Relaxed structures from a DFT study of Al substituting for Si at the coincidence interface of C54 TiSi2(001) with two sheets of graphene

They can include metastable forms and reference structures, such as a clean host or a free molecule. Learned potentials proposed many of the starting structures, and made any amorphous part.

A slab (AlC48Si41Ti21), relaxed in r2SCAN+rVV10 with the first 33 atoms held:
111
Lattice="7.103 4.1253 0 -7.1453 4.1253 0 0 0 32.85" pbc="T T F"
C 0.373 1.12 9.804
C -0.817 1.809 9.791
C 1.558 1.809 9.846
C -0.826 3.184 9.804
C 1.55 3.184 9.85
C 3.924 3.184 9.816
C -2.015 3.872 9.819
C 0.36 3.873 9.82
C 2.735 3.872 9.849
C 5.109 3.873 9.774
C -2.023 5.246 9.799
C 0.351 5.247 9.805
C 5.1 5.247 9.793
C -3.213 5.934 9.832
C -0.837 5.934 9.768
C -0.845 7.309 9.757
C 0.34 7.997 9.791
C -3.199 3.184 9.867
C -4.39 3.873 9.879
C -4.398 5.246 9.863
C 2.726 5.246 9.866
C 1.536 5.935 9.852
C 3.912 5.934 9.851
C 1.527 7.309 9.851
Ti 0.351 2.51 13.166
Si -1.908 3.836 13.214
Si 2.838 3.839 13.213
Si -4.543 5.298 13.215
Si 0.211 5.307 13.21
Si 4.976 5.291 13.208
Ti -2.051 6.631 13.166
Ti 2.7 6.632 13.16
Si 0.426 7.975 13.204
C 0.326 1.141 6.487
C -2.057 2.515 6.491
C 0.318 2.515 6.491
C 2.692 2.515 6.503
C -3.247 3.203 6.506
C -0.872 3.203 6.486
C 1.503 3.203 6.501
C 3.878 3.203 6.492
C -5.63 4.577 6.5
C -3.255 4.577 6.503
C -0.88 4.577 6.482
C 1.494 4.577 6.5
C 3.869 4.577 6.494
C 6.244 4.577 6.474
C -4.444 5.266 6.507
C -2.07 5.266 6.485
C 0.305 5.266 6.486
C 2.68 5.266 6.506
C 5.054 5.266 6.484
C -2.078 6.64 6.478
C 0.297 6.64 6.482
C 2.671 6.64 6.51
C -0.893 7.328 6.471
C 1.482 7.328 6.5
Si 1.555 1.844 15.323
Si -0.859 3.172 15.323
Si 3.891 3.174 15.322
Ti -3.224 4.571 15.273
Ti 1.524 4.572 15.278
Ti 6.274 4.569 15.287
Si -0.841 5.967 15.323
Si 3.909 5.966 15.315
Si 1.492 7.302 15.316
Si -0.798 1.823 17.45
Si -3.258 3.187 17.438
Ti -5.6 4.572 17.442
Ti -0.848 4.567 17.446
Ti 3.9 4.571 17.438
Si -3.195 5.952 17.445
Si 1.553 5.958 17.45
Si 1.495 3.191 17.454
Si -0.896 7.312 17.453
Si 0.331 1.12 19.575
Ti -2.028 2.515 19.554
Ti 2.728 2.511 19.57
Si -4.375 3.906 19.558
Si 0.371 3.901 19.584
Si 5.124 3.907 19.556
Si -2.074 5.232 19.565
Si 2.677 5.234 19.559
Ti 0.328 6.627 19.582
Ti 0.347 2.504 21.713
Si -6.75 3.898 21.702
Si -1.997 3.91 21.701
Si 2.763 3.919 21.719
Si -4.43 5.219 21.696
Si 0.294 5.231 21.742
Si 5.034 5.239 21.672
Ti -2.028 6.633 21.665
Ti 2.682 6.63 21.664
Si -3.145 1.987 23.744
Si 1.629 1.873 23.821
Si 3.945 3.085 23.821
Si -5.529 3.242 23.844
Ti 6.272 4.603 23.803
Si -0.869 3.151 23.876
Ti -3.193 4.616 23.882
Ti 1.544 4.58 23.898
Si -0.822 6.019 23.887
Si 3.615 4.619 25.615
Si 1.354 3.043 25.912
Si 1.052 6.28 25.933
Ti -0.846 4.503 25.972
Ti -5.636 4.642 26.001
Si -0.842 1.839 26.093
Ti -1.38 7.357 26.074
Al -3.342 3.052 26.163
Si -3.276 5.595 26.366

A slab (AlC48Si41Ti21), relaxed in r2SCAN+rVV10 with the first 33 atoms held:
111
Lattice="7.103 4.1253 0 -7.1453 4.1253 0 0 0 32.85" pbc="T T F"
C 0.373 1.12 9.804
C -0.817 1.809 9.791
C 1.558 1.809 9.846
C -0.826 3.184 9.804
C 1.55 3.184 9.85
C 3.924 3.184 9.816
C -2.015 3.872 9.819
C 0.36 3.873 9.82
C 2.735 3.872 9.849
C 5.109 3.873 9.774
C -2.023 5.246 9.799
C 0.351 5.247 9.805
C 5.1 5.247 9.793
C -3.213 5.934 9.832
C -0.837 5.934 9.768
C -0.845 7.309 9.757
C 0.34 7.997 9.791
C -3.199 3.184 9.867
C -4.39 3.873 9.879
C -4.398 5.246 9.863
C 2.726 5.246 9.866
C 1.536 5.935 9.852
C 3.912 5.934 9.851
C 1.527 7.309 9.851
Ti 0.351 2.51 13.166
Si -1.908 3.836 13.214
Si 2.838 3.839 13.213
Si -4.543 5.298 13.215
Si 0.211 5.307 13.21
Si 4.976 5.291 13.208
Ti -2.051 6.631 13.166
Ti 2.7 6.632 13.16
Si 0.426 7.975 13.204
C 0.344 1.145 6.487
C -2.039 2.519 6.491
C 0.336 2.519 6.491
C 2.711 2.519 6.503
C -3.228 3.207 6.505
C -0.854 3.207 6.486
C 1.521 3.207 6.501
C 3.896 3.207 6.492
C -5.611 4.582 6.5
C -3.237 4.582 6.502
C -0.862 4.582 6.482
C 1.513 4.581 6.5
C 3.887 4.581 6.494
C 6.262 4.581 6.475
C -4.426 5.27 6.507
C -2.052 5.27 6.485
C 0.323 5.27 6.486
C 2.698 5.27 6.506
C 5.073 5.27 6.484
C -2.06 6.644 6.478
C 0.315 6.644 6.482
C 2.69 6.644 6.51
C -0.875 7.333 6.471
C 1.5 7.333 6.5
Si 1.555 1.845 15.323
Si -0.859 3.172 15.323
Si 3.891 3.173 15.324
Ti -3.225 4.571 15.274
Ti 1.524 4.572 15.278
Ti 6.274 4.569 15.286
Si -0.841 5.967 15.324
Si 3.909 5.965 15.315
Si 1.491 7.3 15.316
Si -0.798 1.823 17.447
Si -3.258 3.188 17.437
Ti -5.6 4.572 17.44
Ti -0.851 4.568 17.447
Ti 3.9 4.571 17.441
Si -3.195 5.951 17.448
Si 1.494 3.192 17.454
Si 1.555 5.956 17.45
Si -0.898 7.311 17.454
Si 0.329 1.119 19.568
Ti -2.028 2.514 19.55
Ti 2.726 2.511 19.571
Si -4.377 3.903 19.556
Si 0.371 3.904 19.582
Si 5.122 3.904 19.567
Si -2.073 5.236 19.572
Si 2.677 5.23 19.567
Ti 0.327 6.626 19.58
Ti 0.344 2.504 21.705
Si -1.995 3.9 21.697
Si 2.768 3.918 21.729
Si -4.432 5.223 21.686
Si 0.295 5.237 21.742
Si 5.026 5.24 21.679
Ti -2.042 6.631 21.688
Ti 2.69 6.633 21.666
Si 0.341 8.022 21.691
Si -3.181 1.924 23.78
Si 1.622 1.87 23.806
Si -5.552 3.252 23.801
Ti 6.269 4.591 23.802
Si -0.874 3.123 23.864
Si 3.974 3.156 23.917
Ti -3.194 4.613 23.854
Ti 1.535 4.576 23.881
Si -0.838 6.001 23.901
Si 0.991 6.234 25.829
Si 1.294 3.016 25.886
Al 3.544 4.706 25.904
Si -3.335 3.256 26.044
Ti -0.943 4.447 25.981
Ti -5.624 4.619 25.972
Si -0.946 1.742 26.104
Ti -1.324 7.364 26.131
Si -3.305 5.753 26.28

A slab (AlC48Si41Ti21), relaxed in r2SCAN+rVV10 with the first 33 atoms held:
111
Lattice="7.103 4.1253 0 -7.1453 4.1253 0 0 0 32.85" pbc="T T F"
C 0.373 1.12 9.804
C -0.817 1.809 9.791
C 1.558 1.809 9.846
C -0.826 3.184 9.804
C 1.55 3.184 9.85
C 3.924 3.184 9.816
C -2.015 3.872 9.819
C 0.36 3.873 9.82
C 2.735 3.872 9.849
C 5.109 3.873 9.774
C -2.023 5.246 9.799
C 0.351 5.247 9.805
C 5.1 5.247 9.793
C -3.213 5.934 9.832
C -0.837 5.934 9.768
C -0.845 7.309 9.757
C 0.34 7.997 9.791
C -3.199 3.184 9.867
C -4.39 3.873 9.879
C -4.398 5.246 9.863
C 2.726 5.246 9.866
C 1.536 5.935 9.852
C 3.912 5.934 9.851
C 1.527 7.309 9.851
Ti 0.351 2.51 13.166
Si -1.908 3.836 13.214
Si 2.838 3.839 13.213
Si -4.543 5.298 13.215
Si 0.211 5.307 13.21
Si 4.976 5.291 13.208
Ti -2.051 6.631 13.166
Ti 2.7 6.632 13.16
Si 0.426 7.975 13.204
C 0.32 1.118 6.487
C -2.063 2.492 6.492
C 0.312 2.492 6.491
C 2.687 2.492 6.504
C -3.252 3.181 6.506
C -0.878 3.181 6.486
C 1.497 3.181 6.501
C 3.872 3.181 6.492
C -5.636 4.555 6.5
C -3.261 4.555 6.503
C -0.886 4.555 6.482
C 1.489 4.555 6.5
C 3.863 4.555 6.495
C 6.238 4.555 6.474
C -4.45 5.243 6.508
C -2.076 5.243 6.486
C 0.299 5.243 6.486
C 2.674 5.243 6.506
C 5.048 5.243 6.484
C -2.084 6.617 6.479
C 0.291 6.617 6.482
C 2.665 6.617 6.51
C -0.899 7.306 6.471
C 1.476 7.306 6.5
Si 1.554 1.843 15.324
Si -0.861 3.17 15.324
Si 3.89 3.171 15.322
Ti -3.227 4.568 15.273
Ti 1.523 4.57 15.279
Ti 6.273 4.567 15.286
Si -0.843 5.964 15.323
Si 3.909 5.965 15.315
Si 1.49 7.3 15.315
Si -0.8 1.823 17.45
Si -3.261 3.186 17.439
Ti -5.602 4.571 17.443
Ti -0.851 4.566 17.447
Ti 3.899 4.569 17.438
Si -3.196 5.95 17.445
Si 1.551 5.955 17.449
Si 1.495 3.19 17.456
Si -0.897 7.308 17.451
Si 0.324 1.115 19.574
Ti -2.033 2.511 19.555
Ti 2.725 2.502 19.571
Si -4.376 3.909 19.561
Si 0.367 3.894 19.584
Si 5.119 3.895 19.556
Si -2.082 5.228 19.567
Si 2.674 5.228 19.554
Ti 0.323 6.625 19.579
Ti 0.345 2.5 21.714
Si -1.998 3.911 21.706
Si 2.758 3.907 21.712
Si -4.451 5.224 21.718
Si 0.29 5.231 21.731
Si 5.034 5.225 21.673
Ti -2.043 6.627 21.672
Ti 2.672 6.626 21.652
Si 0.338 8.024 21.7
Si -3.13 2.034 23.704
Si 3.899 3.102 23.847
Si -5.541 3.241 23.797
Ti 1.55 4.612 23.847
Ti 6.254 4.599 23.824
Si 1.593 1.876 23.862
Si -0.819 3.155 23.877
Ti -3.181 4.631 23.91
Si -0.861 5.996 23.889
Si 3.655 4.793 25.584
Si 0.833 6.213 25.8
Ti -5.666 4.528 25.975
Ti -1.019 4.454 25.995
Si -0.732 1.847 26.062
Al 1.604 3.113 26.061
Si -3.37 3.209 26.102
Ti -1.55 7.311 26.064
Si -3.384 5.561 26.483

A slab (AlC48Si41Ti21), relaxed in r2SCAN+rVV10 with the first 33 atoms held:
111
Lattice="7.103 4.1253 0 -7.1453 4.1253 0 0 0 32.85" pbc="T T F"
C 0.373 1.12 9.804
C -0.817 1.809 9.791
C 1.558 1.809 9.846
C -0.826 3.184 9.804
C 1.55 3.184 9.85
C 3.924 3.184 9.816
C -2.015 3.872 9.819
C 0.36 3.873 9.82
C 2.735 3.872 9.849
C 5.109 3.873 9.774
C -2.023 5.246 9.799
C 0.351 5.247 9.805
C 5.1 5.247 9.793
C -3.213 5.934 9.832
C -0.837 5.934 9.768
C -0.845 7.309 9.757
C 0.34 7.997 9.791
C -3.199 3.184 9.867
C -4.39 3.873 9.879
C -4.398 5.246 9.863
C 2.726 5.246 9.866
C 1.536 5.935 9.852
C 3.912 5.934 9.851
C 1.527 7.309 9.851
Ti 0.351 2.51 13.166
Si -1.908 3.836 13.214
Si 2.838 3.839 13.213
Si -4.543 5.298 13.215
Si 0.211 5.307 13.21
Si 4.976 5.291 13.208
Ti -2.051 6.631 13.166
Ti 2.7 6.632 13.16
Si 0.426 7.975 13.204
C 0.328 1.138 6.485
C -2.055 2.512 6.49
C 0.319 2.512 6.489
C 2.694 2.512 6.502
C -3.245 3.201 6.505
C -0.87 3.201 6.484
C 1.504 3.201 6.5
C 3.879 3.201 6.49
C -5.628 4.575 6.499
C -3.253 4.575 6.501
C -0.879 4.575 6.481
C 1.496 4.575 6.498
C 3.871 4.575 6.493
C 6.246 4.575 6.473
C -4.443 5.263 6.505
C -2.068 5.263 6.484
C 0.307 5.263 6.484
C 2.681 5.263 6.505
C 5.056 5.263 6.482
C -2.076 6.637 6.477
C 0.298 6.637 6.481
C 2.673 6.637 6.509
C -0.891 7.326 6.47
C 1.483 7.326 6.499
Si 1.555 1.844 15.323
Si -0.86 3.171 15.323
Si 3.89 3.171 15.325
Ti -3.225 4.57 15.275
Ti 1.523 4.57 15.277
Ti 6.273 4.569 15.287
Si -0.841 5.967 15.324
Si 3.909 5.965 15.316
Si 1.491 7.3 15.314
Si -0.799 1.825 17.449
Si -3.257 3.185 17.44
Ti -5.602 4.571 17.437
Ti -0.851 4.567 17.447
Ti 3.899 4.569 17.443
Si 1.552 5.955 17.445
Si 1.496 3.187 17.455
Si -3.197 5.95 17.452
Si -0.903 7.312 17.452
Si 0.327 1.117 19.564
Ti -2.03 2.508 19.562
Ti 2.729 2.519 19.581
Si -4.382 3.906 19.553
Si 0.371 3.902 19.584
Si 5.123 3.909 19.571
Si -2.071 5.227 19.572
Si 2.669 5.236 19.556
Ti 0.324 6.626 19.57
Ti 2.683 6.634 21.641
Ti 0.352 2.499 21.697
Si -2.038 3.881 21.718
Si -4.451 5.222 21.696
Si 0.278 5.237 21.721
Si 5.06 5.231 21.705
Ti -2.072 6.627 21.673
Si 0.355 8.008 21.683
Si 2.758 3.956 21.759
Si 1.624 1.887 23.826
Si -0.855 3.123 23.812
Si -5.488 3.239 23.783
Ti 6.364 4.527 23.818
Si -0.945 5.958 23.839
Al -3.174 1.884 23.878
Si 3.878 3.176 23.888
Ti 1.434 4.572 23.912
Ti -3.219 4.661 23.91
Si 0.593 6.354 25.689
Si 3.233 4.63 25.833
Si 1.131 3.004 25.916
Ti -1.12 4.409 25.92
Si -1.069 1.768 26.042
Ti 5.417 3.275 26.05
Ti -5.767 4.613 25.961
Si -3.506 3.203 26.125
Si -3.47 5.569 26.451

A slab (AlC48Si41Ti21), relaxed in r2SCAN+rVV10 with the first 33 atoms held:
111
Lattice="7.103 4.1253 0 -7.1453 4.1253 0 0 0 32.85" pbc="T T F"
C 0.373 1.12 9.804
C -0.817 1.809 9.791
C 1.558 1.809 9.846
C -0.826 3.184 9.804
C 1.55 3.184 9.85
C 3.924 3.184 9.816
C -2.015 3.872 9.819
C 0.36 3.873 9.82
C 2.735 3.872 9.849
C 5.109 3.873 9.774
C -2.023 5.246 9.799
C 0.351 5.247 9.805
C 5.1 5.247 9.793
C -3.213 5.934 9.832
C -0.837 5.934 9.768
C -0.845 7.309 9.757
C 0.34 7.997 9.791
C -3.199 3.184 9.867
C -4.39 3.873 9.879
C -4.398 5.246 9.863
C 2.726 5.246 9.866
C 1.536 5.935 9.852
C 3.912 5.934 9.851
C 1.527 7.309 9.851
Ti 0.351 2.51 13.166
Si -1.908 3.836 13.214
Si 2.838 3.839 13.213
Si -4.543 5.298 13.215
Si 0.211 5.307 13.21
Si 4.976 5.291 13.208
Ti -2.051 6.631 13.166
Ti 2.7 6.632 13.16
Si 0.426 7.975 13.204
C -0.848 0.514 6.475
C -2.038 1.202 6.483
C 0.337 1.202 6.487
C -4.421 2.576 6.51
C -2.046 2.576 6.491
C 0.329 2.576 6.491
C 2.704 2.576 6.502
C -5.61 3.265 6.5
C -3.236 3.265 6.505
C -0.861 3.265 6.486
C 1.514 3.265 6.501
C 3.889 3.265 6.49
C -5.619 4.639 6.501
C -3.244 4.639 6.501
C -0.869 4.639 6.482
C 1.506 4.639 6.5
C 3.88 4.639 6.493
C -4.434 5.327 6.506
C -2.059 5.327 6.484
C 0.316 5.327 6.486
C 2.691 5.327 6.506
C -2.067 6.702 6.477
C 0.308 6.702 6.483
C -0.882 7.39 6.471
Si 1.554 1.843 15.323
Si -0.859 3.17 15.322
Si 3.89 3.172 15.323
Ti -3.227 4.568 15.276
Ti 1.523 4.57 15.278
Ti 6.273 4.568 15.286
Si -0.842 5.967 15.323
Si 3.908 5.964 15.316
Si 1.49 7.298 15.317
Si -0.799 1.824 17.449
Si -3.256 3.185 17.444
Ti -5.6 4.571 17.441
Ti -0.849 4.566 17.443
Ti 3.899 4.569 17.444
Si -3.196 5.95 17.446
Si 1.557 5.953 17.45
Si 1.491 3.189 17.453
Si -0.896 7.309 17.451
Si 0.326 1.116 19.569
Ti -2.029 2.503 19.565
Ti 2.725 2.516 19.568
Si -4.382 3.909 19.559
Si 0.372 3.909 19.58
Si 5.123 3.897 19.563
Si -2.07 5.234 19.562
Si 2.674 5.224 19.573
Ti 0.328 6.629 19.578
Ti 0.335 2.503 21.695
Si -1.98 3.904 21.686
Si 2.745 3.916 21.741
Si 0.296 5.249 21.742
Si 5.032 5.19 21.715
Si -4.41 5.254 21.689
Ti -2.033 6.623 21.666
Ti 2.703 6.64 21.658
Si 0.342 8.024 21.7
Si 1.629 1.903 23.777
Si -3.141 1.975 23.755
Si -5.497 3.291 23.768
Ti -3.178 4.58 23.843
Ti -0.763 0.512 23.857
Si -0.856 3.154 23.856
Ti 1.505 4.645 23.915
Si -0.915 6.046 23.903
Al 3.935 3.172 23.974
Si 0.775 6.387 25.744
Si 3.597 4.862 25.761
Si 1.323 3.056 25.876
Ti -5.602 4.668 25.947
Ti -0.927 4.471 25.964
Si -3.351 3.276 26.074
Si -0.858 1.842 26.156
Ti 5.688 3.402 26.226
Si -3.264 5.693 26.303

A slab (AlC48Si41Ti21), relaxed in r2SCAN+rVV10 with the first 33 atoms held:
111
Lattice="7.103 4.1253 0 -7.1453 4.1253 0 0 0 32.85" pbc="T T F"
C 0.373 1.12 9.804
C -0.817 1.809 9.791
C 1.558 1.809 9.846
C -0.826 3.184 9.804
C 1.55 3.184 9.85
C 3.924 3.184 9.816
C -2.015 3.872 9.819
C 0.36 3.873 9.82
C 2.735 3.872 9.849
C 5.109 3.873 9.774
C -2.023 5.246 9.799
C 0.351 5.247 9.805
C 5.1 5.247 9.793
C -3.213 5.934 9.832
C -0.837 5.934 9.768
C -0.845 7.309 9.757
C 0.34 7.997 9.791
C -3.199 3.184 9.867
C -4.39 3.873 9.879
C -4.398 5.246 9.863
C 2.726 5.246 9.866
C 1.536 5.935 9.852
C 3.912 5.934 9.851
C 1.527 7.309 9.851
Ti 0.351 2.51 13.166
Si -1.908 3.836 13.214
Si 2.838 3.839 13.213
Si -4.543 5.298 13.215
Si 0.211 5.307 13.21
Si 4.976 5.291 13.208
Ti -2.051 6.631 13.166
Ti 2.7 6.632 13.16
Si 0.426 7.975 13.204
C 0.257 1.173 6.486
C -2.126 2.547 6.492
C 0.249 2.547 6.491
C 2.624 2.547 6.504
C -3.315 3.235 6.507
C -0.941 3.235 6.486
C 1.434 3.235 6.501
C 3.809 3.235 6.492
C -5.699 4.609 6.5
C -3.324 4.609 6.503
C -0.949 4.61 6.482
C 1.426 4.609 6.5
C 3.8 4.609 6.495
C 6.175 4.61 6.475
C -4.513 5.298 6.507
C -2.139 5.298 6.486
C 0.236 5.298 6.485
C 2.611 5.298 6.506
C 4.985 5.298 6.485
C -2.147 6.672 6.479
C 0.228 6.672 6.481
C 2.602 6.672 6.51
C -0.962 7.361 6.471
C 1.413 7.361 6.5
Si 1.554 1.842 15.323
Si -0.86 3.17 15.322
Si 3.891 3.173 15.323
Ti -3.225 4.569 15.273
Ti 1.524 4.571 15.278
Ti 6.274 4.568 15.286
Si -0.841 5.966 15.323
Si 3.909 5.964 15.316
Si 1.491 7.3 15.315
Si -0.799 1.823 17.45
Si -3.256 3.185 17.438
Ti -5.599 4.571 17.442
Ti -0.849 4.566 17.444
Ti 3.9 4.57 17.441
Si -3.195 5.95 17.445
Si 1.553 5.956 17.447
Si 1.496 3.189 17.453
Si -0.898 7.31 17.452
Si 0.329 1.117 19.568
Ti -2.03 2.512 19.559
Ti 2.728 2.51 19.569
Si -4.375 3.902 19.558
Si 0.372 3.897 19.58
Si 5.122 3.904 19.559
Si -2.074 5.23 19.563
Si 2.673 5.236 19.558
Ti 0.326 6.624 19.577
Ti 0.341 2.498 21.705
Si -1.994 3.915 21.705
Si 2.766 3.924 21.72
Si -4.438 5.218 21.692
Si 0.302 5.23 21.73
Si 5.034 5.233 21.69
Ti -2.042 6.629 21.662
Ti 2.697 6.63 21.666
Si 0.342 8.017 21.694
Si 1.617 1.883 23.827
Si -3.137 2.007 23.786
Si 3.901 3.099 23.832
Si -5.538 3.263 23.78
Ti 6.283 4.586 23.813
Si -0.831 3.163 23.858
Ti -3.203 4.637 23.9
Ti 1.543 4.589 23.903
Si -0.856 5.979 23.851
Si 3.538 4.663 25.632
Si 0.838 6.278 25.759
Si 1.11 2.993 25.891
Ti -1.018 4.511 25.964
Ti -5.693 4.587 25.97
Ti -1.569 7.25 26.027
Si -3.389 3.253 26.13
Al -1.185 1.788 26.17
Si -3.437 5.635 26.42

A slab (AlC48Si41Ti21), relaxed in r2SCAN+rVV10 with the first 33 atoms held:
111
Lattice="7.103 4.1253 0 -7.1453 4.1253 0 0 0 32.85" pbc="T T F"
C 0.373 1.12 9.804
C -0.817 1.809 9.791
C 1.558 1.809 9.846
C -0.826 3.184 9.804
C 1.55 3.184 9.85
C 3.924 3.184 9.816
C -2.015 3.872 9.819
C 0.36 3.873 9.82
C 2.735 3.872 9.849
C 5.109 3.873 9.774
C -2.023 5.246 9.799
C 0.351 5.247 9.805
C 5.1 5.247 9.793
C -3.213 5.934 9.832
C -0.837 5.934 9.768
C -0.845 7.309 9.757
C 0.34 7.997 9.791
C -3.199 3.184 9.867
C -4.39 3.873 9.879
C -4.398 5.246 9.863
C 2.726 5.246 9.866
C 1.536 5.935 9.852
C 3.912 5.934 9.851
C 1.527 7.309 9.851
Ti 0.351 2.51 13.166
Si -1.908 3.836 13.214
Si 2.838 3.839 13.213
Si -4.543 5.298 13.215
Si 0.211 5.307 13.21
Si 4.976 5.291 13.208
Ti -2.051 6.631 13.166
Ti 2.7 6.632 13.16
Si 0.426 7.975 13.204
C -0.845 0.542 6.476
C -2.035 1.231 6.484
C 0.34 1.231 6.488
C -4.418 2.605 6.51
C -2.043 2.605 6.492
C 0.332 2.605 6.492
C 2.706 2.605 6.502
C -5.608 3.294 6.501
C -3.233 3.294 6.505
C -0.858 3.294 6.487
C 1.517 3.293 6.501
C 3.891 3.293 6.49
C -5.616 4.668 6.501
C -3.241 4.668 6.501
C -0.866 4.668 6.482
C 1.508 4.668 6.5
C 3.883 4.668 6.493
C -4.431 5.356 6.505
C -2.056 5.356 6.484
C 0.319 5.356 6.486
C 2.693 5.356 6.506
C -2.064 6.73 6.476
C 0.31 6.73 6.483
C -0.879 7.419 6.471
Si 1.554 1.842 15.324
Si -0.86 3.169 15.323
Si 3.89 3.172 15.323
Ti -3.226 4.568 15.272
Ti 1.523 4.57 15.279
Ti 6.273 4.567 15.286
Si -0.842 5.965 15.324
Si 3.909 5.963 15.316
Si 1.49 7.299 15.317
Si -0.798 1.82 17.449
Si -3.26 3.185 17.437
Ti -5.601 4.57 17.444
Ti -0.851 4.566 17.447
Ti 3.898 4.568 17.442
Si -3.196 5.948 17.444
Si 1.492 3.191 17.453
Si 1.551 5.954 17.452
Si -0.898 7.309 17.453
Si 0.324 1.113 19.575
Ti -2.03 2.512 19.551
Ti 2.725 2.503 19.563
Si -4.375 3.899 19.562
Si 0.37 3.899 19.583
Si 5.121 3.897 19.564
Si -2.079 5.233 19.569
Si 2.676 5.232 19.565
Ti 0.324 6.625 19.581
Ti 0.348 2.502 21.71
Si -6.75 3.896 21.716
Si -1.999 3.905 21.695
Si 2.767 3.9 21.705
Si -4.449 5.217 21.693
Si 0.29 5.234 21.735
Si 5.029 5.237 21.667
Ti -2.031 6.625 21.689
Ti 2.668 6.63 21.676
Si -3.147 2.009 23.736
Si 1.61 1.861 23.833
Ti 1.565 4.555 23.836
Ti 6.234 4.589 23.803
Si -0.857 3.145 23.863
Si 3.922 3.068 23.854
Ti -3.206 4.601 23.865
Si -0.795 5.98 23.94
Si 1.484 7.309 23.891
Si 3.691 4.697 25.611
Si 1.268 3.093 25.917
Ti -0.987 4.418 26.03
Ti -5.638 4.651 26.017
Si -0.867 1.773 26.082
Si -3.394 3.249 26.079
Al 1.22 6.068 26.113
Ti -1.358 7.353 26.093
Si -3.309 5.678 26.321

A slab (C48Si42Ti21), relaxed in r2SCAN+rVV10 with the first 33 atoms held:
111
Lattice="7.103 4.1253 0 -7.1453 4.1253 0 0 0 32.85" pbc="T T F"
C 0.373 1.12 9.804
C -0.817 1.809 9.791
C 1.558 1.809 9.846
C -0.826 3.184 9.804
C 1.55 3.184 9.85
C 3.924 3.184 9.816
C -2.015 3.872 9.819
C 0.36 3.873 9.82
C 2.735 3.872 9.849
C 5.109 3.873 9.774
C -2.023 5.246 9.799
C 0.351 5.247 9.805
C 5.1 5.247 9.793
C -3.213 5.934 9.832
C -0.837 5.934 9.768
C -0.845 7.309 9.757
C 0.34 7.997 9.791
C -3.199 3.184 9.867
C -4.39 3.873 9.879
C -4.398 5.246 9.863
C 2.726 5.246 9.866
C 1.536 5.935 9.852
C 3.912 5.934 9.851
C 1.527 7.309 9.851
Ti 0.351 2.51 13.166
Si -1.908 3.836 13.214
Si 2.838 3.839 13.213
Si -4.543 5.298 13.215
Si 0.211 5.307 13.21
Si 4.976 5.291 13.208
Ti -2.051 6.631 13.166
Ti 2.7 6.632 13.16
Si 0.426 7.975 13.204
C 0.237 1.115 6.482
C -2.146 2.489 6.489
C 0.229 2.489 6.486
C 2.603 2.489 6.5
C -3.336 3.178 6.503
C -0.961 3.178 6.483
C 1.414 3.178 6.497
C 3.789 3.178 6.49
C -5.719 4.552 6.495
C -3.344 4.552 6.5
C -0.969 4.552 6.479
C 1.405 4.552 6.495
C 3.78 4.552 6.492
C 6.155 4.552 6.471
C -4.534 5.24 6.503
C -2.159 5.24 6.483
C 0.216 5.24 6.481
C 2.591 5.24 6.502
C 4.965 5.24 6.481
C -2.167 6.614 6.476
C 0.208 6.614 6.477
C 2.582 6.614 6.505
C -0.982 7.303 6.468
C 1.392 7.303 6.495
Si 1.555 1.844 15.323
Si -0.859 3.171 15.323
Si 3.891 3.173 15.323
Ti -3.225 4.57 15.273
Ti 1.524 4.571 15.278
Ti 6.274 4.568 15.286
Si -0.841 5.966 15.324
Si 3.909 5.964 15.315
Si 1.491 7.3 15.316
Si -0.797 1.823 17.447
Si -3.256 3.185 17.435
Ti -5.599 4.571 17.44
Ti -0.849 4.567 17.447
Ti 3.901 4.569 17.441
Si -3.195 5.951 17.446
Si 1.555 5.956 17.449
Si 1.494 3.19 17.454
Si -0.895 7.309 17.453
Si 0.33 1.119 19.567
Ti -2.028 2.512 19.552
Ti 2.728 2.511 19.569
Si -4.375 3.902 19.551
Si 0.373 3.902 19.585
Si 5.126 3.9 19.561
Si -2.074 5.235 19.569
Si 2.675 5.227 19.561
Ti 0.328 6.625 19.582
Ti 0.347 2.498 21.706
Si -1.987 3.906 21.693
Si 2.766 3.918 21.734
Si -4.434 5.218 21.682
Si 0.299 5.235 21.748
Si 5.031 5.229 21.672
Ti -2.038 6.631 21.683
Ti 2.688 6.63 21.654
Si 0.341 8.024 21.697
Si -3.146 1.993 23.733
Si 1.639 1.876 23.812
Si -5.528 3.258 23.783
Ti 6.261 4.591 23.821
Si -0.856 3.127 23.859
Si 3.936 3.096 23.885
Ti -3.189 4.609 23.866
Ti 1.536 4.579 23.917
Si -0.88 5.994 23.898
Si 3.602 4.746 25.639
Si 0.808 6.3 25.77
Si 1.266 2.995 25.901
Ti -0.96 4.43 25.971
Ti -5.649 4.605 25.965
Si -0.89 1.763 26.125
Si -3.372 3.245 26.077
Ti 5.652 3.287 26.135
Si -3.327 5.636 26.358
